{"formula": "gas-phase reaction Hf(CH3O)(MeCp)2(CH3) + SiH(NH2)3 → HfH(CH3O)(MeCp)(CH3) + Si(NH2)3(cyclo[C(CH3)CHCHCHCH])", "case": "second reactant: a molecular model of a hydride on nitride; surface modeled: silicon nitride", "xc": "transition-state theory with Eckart tunneling on r2SCAN-D4//ωB97X-D3(BJ)", "remark": "not checked against measurements; another of the model's groups binds in the highest saddle, which may lie too low", "log10 of the rate constant in cm³ molecule⁻¹ s⁻¹ (100 °C, high-pressure limit)": -38.3, "log10 of the rate constant in cm³ molecule⁻¹ s⁻¹ (200 °C, high-pressure limit)": -33.8, "log10 of the rate constant in cm³ molecule⁻¹ s⁻¹ (300 °C, high-pressure limit)": -30.9, "log10 of the rate constant in cm³ molecule⁻¹ s⁻¹ (400 °C, high-pressure limit)": -28.8}
{"formula": "gas-phase conversion of SiCl4 to SiBrCl3 via protonolysis by HBr with release of HCl", "xc": "transition-state theory with Eckart tunneling on PW6B95-D3(BJ)//ωB97X-D3(BJ)", "remark": "the same calculation in ωB97M-V missed its lab check on rates", "log10 of the rate constant in cm³ molecule⁻¹ s⁻¹ (100 °C, high-pressure limit)": -35.9, "log10 of the rate constant in cm³ molecule⁻¹ s⁻¹ (200 °C, high-pressure limit)": -31.0, "log10 of the rate constant in cm³ molecule⁻¹ s⁻¹ (300 °C, high-pressure limit)": -27.8, "log10 of the rate constant in cm³ molecule⁻¹ s⁻¹ (400 °C, high-pressure limit)": -25.5}
{"formula": "gas-phase ligand exchange Ru(CH3)Cp(CO)2 + Al(CH3)3 → Ru(CH3)2(CO)2 + Al(CH3)2Cp", "xc": "transition-state theory with Eckart tunneling on ωB97M-V//ωB97X-D3(BJ)", "remark": "not checked against measurements; in ωB97M-V at 300 °C it's limited by the products' separation, so only an upper bound", "log10 of the rate constant in cm³ molecule⁻¹ s⁻¹ (100 °C, high-pressure limit)": -37.4, "log10 of the rate constant in cm³ molecule⁻¹ s⁻¹ (200 °C, high-pressure limit)": -31.1, "log10 of the rate constant in cm³ molecule⁻¹ s⁻¹ (300 °C, high-pressure limit)": -27.0, "log10 of the rate constant in cm³ molecule⁻¹ s⁻¹ (400 °C, high-pressure limit)": -24.4}
{"formula": "formation of Pt(SiH2Cl)(CH3)2Cl(CO)2 from Pt(CH3)2(CO)2 and SiH2Cl2 by gas-phase oxidative addition", "xc": "transition-state theory with Eckart tunneling on r2SCAN-D4//ωB97X-D3(BJ)", "remark": "the same calculation in ωB97M-V missed its lab check on rates; part of the path wasn't followed, so the barrier may be higher; may be far slower at low pressure", "log10 of the rate constant in cm³ molecule⁻¹ s⁻¹ (100 °C, high-pressure limit)": -36.6, "log10 of the rate constant in cm³ molecule⁻¹ s⁻¹ (200 °C, high-pressure limit)": -32.1, "log10 of the rate constant in cm³ molecule⁻¹ s⁻¹ (300 °C, high-pressure limit)": -29.2, "log10 of the rate constant in cm³ molecule⁻¹ s⁻¹ (400 °C, high-pressure limit)": -27.1}
{"formula": "insertion reaction SiH2I2 + SiHCl → SiH2ClSiHI2 in the gas phase", "xc": "transition-state theory with Eckart tunneling on r2SCAN-D4//ωB97X-D3(BJ)", "remark": "the same calculation in ωB97M-V missed its lab check on rates; may be far slower at low pressure", "log10 of the rate constant in cm³ molecule⁻¹ s⁻¹ (100 °C, high-pressure limit)": -10.5, "log10 of the rate constant in cm³ molecule⁻¹ s⁻¹ (200 °C, high-pressure limit)": -11.3, "log10 of the rate constant in cm³ molecule⁻¹ s⁻¹ (300 °C, high-pressure limit)": -11.9, "log10 of the rate constant in cm³ molecule⁻¹ s⁻¹ (400 °C, high-pressure limit)": -12.2}
{"formula": "gas-phase reaction MoH2Cp2 + C6H5OH → MoH2(OC6H5)Cp + CpH", "case": "second reactant: a molecular model of a phenolic hydroxyl; surface modeled: an oxidised carbon mask, or a resist", "xc": "transition-state theory with Eckart tunneling on ωB97M-V//ωB97X-D3(BJ)", "remark": "not checked against measurements; part of the path wasn't followed, so the barrier may be higher", "log10 of the rate constant in cm³ molecule⁻¹ s⁻¹ (100 °C, high-pressure limit)": -39.2, "log10 of the rate constant in cm³ molecule⁻¹ s⁻¹ (200 °C, high-pressure limit)": -34.3, "log10 of the rate constant in cm³ molecule⁻¹ s⁻¹ (300 °C, high-pressure limit)": -31.0, "log10 of the rate constant in cm³ molecule⁻¹ s⁻¹ (400 °C, high-pressure limit)": -28.7}
{"formula": "gas-phase abstraction Ni(tmeda)Cl2 + OH → Ni(CH3N(CH2)CH2CH2N(CH3)CH3)Cl2 + H2O", "case": "tmeda: tetramethylethylenediamine", "xc": "transition-state theory with Eckart tunneling on PBE0-D3(BJ)//ωB97X-D3(BJ) (ωB97X-V for some structures)", "remark": "not checked against measurements; spin-contaminated", "log10 of the rate constant in cm³ molecule⁻¹ s⁻¹ (100 °C, high-pressure limit)": -16.6, "log10 of the rate constant in cm³ molecule⁻¹ s⁻¹ (200 °C, high-pressure limit)": -16.2, "log10 of the rate constant in cm³ molecule⁻¹ s⁻¹ (300 °C, high-pressure limit)": -15.8, "log10 of the rate constant in cm³ molecule⁻¹ s⁻¹ (400 °C, high-pressure limit)": -15.6}
{"formula": "formation of Mo(CH2CHCHCH2)2(SiH2Cl)Cl from Mo(CH2CHCHCH2)2 and SiH2Cl2 by gas-phase oxidative addition", "xc": "transition-state theory with Eckart tunneling on r2SCAN-D4//ωB97X-D3(BJ)", "remark": "the same calculation in ωB97M-V missed its lab check on rates; in ωB97M-V at 300 °C it's limited by collisions, so only an upper bound; needs a change of spin, so may be far slower; another path, which needs no crossing of spins, may set the rate; overstated, as the saddle lies below the reactants; may be far slower at low pressure", "log10 of the rate constant in cm³ molecule⁻¹ s⁻¹ (100 °C, singlet path, high-pressure limit)": -9.6, "log10 of the rate constant in cm³ molecule⁻¹ s⁻¹ (200 °C, singlet path, high-pressure limit)": -9.5, "log10 of the rate constant in cm³ molecule⁻¹ s⁻¹ (300 °C, singlet path, high-pressure limit)": -9.5, "log10 of the rate constant in cm³ molecule⁻¹ s⁻¹ (400 °C, singlet path, high-pressure limit)": -9.5}
{"formula": "the gas-phase abstraction Rh(EtCp)(chd) + Br → Rh(cyclo[C(CHCH3)CHCHCHCH])(chd) + HBr", "case": "chd: 1,3-cyclohexadiene", "xc": "transition-state theory with Eckart tunneling on PBE0-D3(BJ)//ωB97X-D3(BJ)", "remark": "not checked against measurements; overstated, as the saddle lies below the reactants", "log10 of the rate constant in cm³ molecule⁻¹ s⁻¹ (100 °C, high-pressure limit)": -9.6, "log10 of the rate constant in cm³ molecule⁻¹ s⁻¹ (200 °C, high-pressure limit)": -9.5, "log10 of the rate constant in cm³ molecule⁻¹ s⁻¹ (300 °C, high-pressure limit)": -9.5, "log10 of the rate constant in cm³ molecule⁻¹ s⁻¹ (400 °C, high-pressure limit)": -9.6}
{"formula": "gas-phase conversion of W(OH)3F3 to W(OH)4F2 via protonolysis by H2O with release of HF", "xc": "transition-state theory with Eckart tunneling on r2SCAN-D4//ωB97X-D3(BJ)", "remark": "the same calculation in ωB97M-V missed its lab check on rates", "log10 of the rate constant in cm³ molecule⁻¹ s⁻¹ (100 °C, high-pressure limit)": -21.6, "log10 of the rate constant in cm³ molecule⁻¹ s⁻¹ (200 °C, high-pressure limit)": -20.0, "log10 of the rate constant in cm³ molecule⁻¹ s⁻¹ (300 °C, high-pressure limit)": -19.0, "log10 of the rate constant in cm³ molecule⁻¹ s⁻¹ (400 °C, high-pressure limit)": -18.2}
{"formula": "the gas-phase protolysis Rh(CH2CHCH2)3 + PH3 → Rh(CH2CHCH2)2(PH2) + CH3CHCH2", "xc": "transition-state theory with Eckart tunneling on r2SCAN-D4//ωB97X-D3(BJ)", "remark": "the same calculation in ωB97M-V missed its lab check on rates", "log10 of the rate constant in cm³ molecule⁻¹ s⁻¹ (100 °C, high-pressure limit)": -16.2, "log10 of the rate constant in cm³ molecule⁻¹ s⁻¹ (200 °C, high-pressure limit)": -15.9, "log10 of the rate constant in cm³ molecule⁻¹ s⁻¹ (300 °C, high-pressure limit)": -15.5, "log10 of the rate constant in cm³ molecule⁻¹ s⁻¹ (400 °C, high-pressure limit)": -15.3}
{"formula": "the gas-phase protolysis Pt(CH3)(OH)(CO)2 + H2O → Pt(OH)2(CO)2 + CH4", "xc": "transition-state theory with Eckart tunneling on PW6B95-D3(BJ)//ωB97X-D3(BJ)", "remark": "the same calculation in ωB97M-V missed its lab check on rates", "log10 of the rate constant in cm³ molecule⁻¹ s⁻¹ (100 °C, high-pressure limit)": -42.1, "log10 of the rate constant in cm³ molecule⁻¹ s⁻¹ (200 °C, high-pressure limit)": -36.3, "log10 of the rate constant in cm³ molecule⁻¹ s⁻¹ (300 °C, high-pressure limit)": -32.3, "log10 of the rate constant in cm³ molecule⁻¹ s⁻¹ (400 °C, high-pressure limit)": -29.5}
{"formula": "gas-phase ligand exchange Ru(EtCp)(dmpd) + AlCl3 → Ru(EtCp)Cl + Al(dmpd)Cl2", "case": "dmpd: 2,4-dimethylpentadienyl", "xc": "transition-state theory with Eckart tunneling on r2SCAN-D4//ωB97X-D3(BJ)", "remark": "not checked against measurements; in ωB97M-V at 300 °C it's limited by the products' separation, so only an upper bound; overstated, as the saddle lies below the reactants; the pair may be trapped as a complex", "log10 of the rate constant in cm³ molecule⁻¹ s⁻¹ (100 °C, high-pressure limit)": -29.6, "log10 of the rate constant in cm³ molecule⁻¹ s⁻¹ (200 °C, high-pressure limit)": -25.0, "log10 of the rate constant in cm³ molecule⁻¹ s⁻¹ (300 °C, high-pressure limit)": -21.9, "log10 of the rate constant in cm³ molecule⁻¹ s⁻¹ (400 °C, high-pressure limit)": -19.8}
{"formula": "the gas-phase oxidative addition CoCl2 + CH3OH → CoH(CH3O)Cl2", "xc": "transition-state theory with Eckart tunneling on PBE0-D3(BJ)//ωB97X-D3(BJ)", "remark": "the same calculation in ωB97M-V missed its lab check on rates; needs a change of spin, so may be far slower; may be far slower at low pressure; a path in another spin may be far faster", "log10 of the rate constant in cm³ molecule⁻¹ s⁻¹ (100 °C, doublet path, high-pressure limit)": -48.2, "log10 of the rate constant in cm³ molecule⁻¹ s⁻¹ (200 °C, doublet path, high-pressure limit)": -40.8, "log10 of the rate constant in cm³ molecule⁻¹ s⁻¹ (300 °C, doublet path, high-pressure limit)": -36.0, "log10 of the rate constant in cm³ molecule⁻¹ s⁻¹ (400 °C, doublet path, high-pressure limit)": -32.5}
{"formula": "the gas-phase protolysis Al(CH3CH(CH3)O)(CH3)2 + CH3C(O)OH → Al(CH3CH(CH3)O)(CH3C(O)O)(CH3) + CH4", "xc": "transition-state theory with Eckart tunneling on PW6B95-D3(BJ)//ωB97X-D3(BJ)", "remark": "the same calculation in ωB97M-V missed its lab check on rates; overstated, as the saddle lies below the reactants", "log10 of the rate constant in cm³ molecule⁻¹ s⁻¹ (100 °C, high-pressure limit)": -9.5, "log10 of the rate constant in cm³ molecule⁻¹ s⁻¹ (200 °C, high-pressure limit)": -9.5, "log10 of the rate constant in cm³ molecule⁻¹ s⁻¹ (300 °C, high-pressure limit)": -10.2, "log10 of the rate constant in cm³ molecule⁻¹ s⁻¹ (400 °C, high-pressure limit)": -11.0}
{"formula": "the gas-phase protolysis SiClF2CH3 + HF → SiClF3 + CH4", "xc": "transition-state theory with Eckart tunneling on PBE0-D3(BJ)//ωB97X-D3(BJ)", "remark": "the same calculation in ωB97M-V missed its lab check on rates", "log10 of the rate constant in cm³ molecule⁻¹ s⁻¹ (100 °C, high-pressure limit)": -33.7, "log10 of the rate constant in cm³ molecule⁻¹ s⁻¹ (200 °C, high-pressure limit)": -29.5, "log10 of the rate constant in cm³ molecule⁻¹ s⁻¹ (300 °C, high-pressure limit)": -26.7, "log10 of the rate constant in cm³ molecule⁻¹ s⁻¹ (400 °C, high-pressure limit)": -24.7}